Simulation summary

Within optB86b-vdW, a (010) slab of MoPt2-type Ni2V (8.8 Å film) is found to have a density of states within about 0.2 eV of the Fermi energy of 1.277 states/eV per atom.